DFT results

DFT-PBEsol gives BaAu3B2 (space group P6/mmm, no. 191) a ΔE_f of 0.12 eV/atom.

PET-OMat-S+D3(BJ) (machine-learned potential) gives Cs4BeBi2 (space group R-3m) (remark: without LO-TO splitting) a highest optical phonon frequency at Γ of 644 cm⁻¹.

MS1 predicts that NbRhCo4 (space group F-43m, no. 216) has a net spin moment of 1.07 μB/atom.

DFT-PBEsol predicts that B12SiC (space group R3m, no. 160) has a density of electronic states g(E) within roughly 0.4 eV on either side of the Fermi level of 0.207 states/eV per atom and an ω_max(Γ) of the simulation cell of 1078 cm⁻¹.

MACE-MPA-0 (machine-learned potential) gives Mg2PtPd (space group P4/mmm) (remark: doubtful: it relaxed to a cell whose proportions differ from the given one's by over 8%) a polycrystalline shear modulus in the Voigt-Reuss-Hill approximation of 26.18 GPa, a Young's modulus (Voigt–Reuss–Hill average) of 72.24 GPa, a C11 of 105.5 GPa, a C12 of 97.78 GPa, a C13 of 96.01 GPa and a C33 of 109.2 GPa.

DFT-PBEsol gives Ba2CdC3N6 (space group C2/m, no. 12) a one-third of the trace of the high-frequency dielectric tensor of 3.725 and a direction-averaged n(0) of 1.930.

DFT-r2SCAN gives MgPb3SeSTe2 (space group Pm, no. 6) a ρ of 6.442 g/cc, a mean distance to the closest neighbouring atom of 2.782 Å, a lattice parameter a of 7.416 Å, a length of lattice vector b of 4.523 Å, a unit cell dimension c of 7.823 Å and a cell angle beta (conventional cell) of 96.19 deg.

optB88-vdW predicts that Nb4Rh4Bi3Sb (space group P-43m, no. 215) (remark: doubtful) has a ΔE_f of -0.08 eV/atom.

DFT-PBEsol predicts that LaYSn2 (space group Amm2, no. 38) has a density of electronic states g(E) within roughly 0.2 eV on either side of the Fermi level of 0.689 states/eV per atom, an average Fermi velocity of 3.590 10⁵ m/s, a polycrystalline shear modulus in the Voigt-Reuss-Hill approximation of 33.77 GPa, a Young's modulus (Voigt–Reuss–Hill average) of 86.63 GPa, a Drude plasma energy ħω_p averaged over directions of 3.062 eV and a product of resistivity and electron mean free path, averaged over directions of 21.55 10⁻¹⁶ Ω m².

DFT-r2SCAN predicts that Mg3ZnO4 (space group Cmmm) (at 6 GPa) has a lattice parameter a of 5.896 Å, a length of lattice vector b of 8.342 Å, a unit cell dimension c of 2.953 Å, a ρ of 4.626 g/cc, a mean distance to the closest neighbouring atom of 2.073 Å and a shortest bond length from O to its first coordination sphere of 2.060 Å.

optB86b-vdW+U+SOC predicts that ErSF (space group P4/nmm, no. 129) (remark: not the ground state) has a net spin moment of 0.96 μB/atom.

SevenNet-0 (machine-learned potential) predicts that RuAg3 (space group P-6m2, no. 187) (remark: without LO-TO splitting) has a highest optical phonon frequency at Γ of 206 cm⁻¹.